Calculated properties

We ran r2SCAN+SOC on Mg2Zr4In9Pb (space group Cm) (middle pair) (remark: doubtful: it includes the strain energy of another functional's geometry) and found that its pair association energy (negative favors association) is -0.073 eV.
We ran PBEsol on a neutral Si vacancy in LaFe2Si (space group R3m) (32-atom cell) (remark: doubtful) and found that its M_tot per cell is 14.37 μ_B.